With DFT-LDA, we obtain for β-Sn(110) surface in I41/amd, no. 141 (film 12.4 angstroms in thickness) a work function of 4.68 eV. Experiment gives Sn (β (white tin), I41/amd) a work function of 4.3 eV (photoelectric).
With HSE06@PBE, we obtain for a two-dimensional crystal of 3R-ZrCl2 in R3m, no. 160 (2-layer stack) a computed band gap of 1.44 eV.
Calculations on akimotoite (MgSiO3) in R-3 with DFT-LDA yield a lattice constant a of 4.713 Å, a lattice constant c of 13.43 Å, a density of 3.871 g/cm³, a mean distance to the nearest neighbour of 1.804 Å and a mean distance from Si to its 6 nearest neighbours of 1.792 Å. In the lab, MgSiO3 (R-3) shows a = 4.728, c = 13.559 Å (ilmenite type) and a density of 3.795 g/cm³ (ilmenite structure, 298 K).
With LDA+U, we obtain for indium replacing mercury (InHg) in stannite Cu2HgSiTe4 (1/4 substitution) a computed gap between filled and empty levels of 0.000 eV.
With MACE-MPA-0 (machine-learned potential), we obtain for Al3In2Ga3N8 in P-4 a volume of 12.2 Å³/atom.
With DFT (PBEsol), we obtain for Ge9Si in R3m, no. 160 a lattice constant a of 3.994 Å and a lattice constant c of 48.84 Å.
With DFT (PBEsol), we obtain for zinc blende AlP(110) surface in F-43m, no. 216 (film 7.7 angstroms in thickness) a mean distance to the nearest neighbour of 2.333 Å, a distance between the film's outermost nuclei of 6.200 Å and a shortest distance between two atoms of 2.325 Å.
With rVV10, we obtain for a sheet of TiOCl in Pmmn (1 layer) a work function of 5.29 eV.
Calculations on Al4N3P in P3m1, no. 156 with PET-MAD-S 1.6 (machine-learned potential) yield a bulk modulus of 153 GPa.
With MS2, we obtain for bismuth replacing arsenic (BiAs) (site 4 of 5) in Ga3Al2As5 in Cm, no. 8 (1/15 substitution) (remark: doubtful: it includes the strain energy of another functional's geometry) a substitution energy of 1.39 eV.
Calculations on a neutral silicon vacancy (VSi) (site 1 of 2) in GeSiO4 in Pmmm, no. 47 (pure-element reservoirs, 36-atom supercell) with PET-OMat-S (machine-learned potential) yield a defect formation energy of 13.58 eV.
Calculations on calcium replacing scandium (CaSc) (site 2 of 3) in ScYN2 in P3m1, no. 156 (1/9 substitution) with r2SCAN meta-GGA (remark: doubtful: it includes the strain energy of another functional's geometry) yield a substitution energy of 3.18 eV.
Calculations on a neutral Br vacancy in CdSbS2Br in C2/m (30-atom cell, from the pure elements) with DFT (PBEsol) yield a defect formation energy of 2.59 eV.
With DFT (PBE), we obtain for YGaAlN3 in Cc, no. 9 a mean electron mass of 0.68 m_e.
With MEAM (force field), we obtain for MnFe2Ni in P4/mmm, no. 123 (remark: without LO-TO splitting) a top optical phonon of 244 cm-1.
With DFT (PBEsol), we obtain for SnGeTe2(11-20) surface in R3m, no. 160 (film 6.4 angstroms in thickness) an electron affinity of 4.28 eV.